Computed values

cubic carbon (C) [Fd-3m, no. 227], +2.4% uniaxial strain along [111]; HSE06 hybrid DFT; calculated smallest direct gap 6.369 eV [measured: unstrained C (diamond, Fd-3m): smallest direct gap = 7.3 eV (298 K)]